Q: What does r2SCAN give for the interstitial-type Frank partial dislocation in cubic InP (F4̄3m, no. 216) (Burgers vector 1/3⟨111⟩, line along ⟨110⟩, fault plane (111), lowest core structure found, dipole array with cores 21 Å apart) (remark: not checked against measurements; the cell has little or no gap, so it may not be converged)?
A: The minimum In-P bond length in the P core is 2.46 Å, the max. In-P bond length, P core is 2.97 Å, the smallest P-P bond distance at the P core is 2.15 Å and the maximum P–P bond length at the P core is 2.19 Å.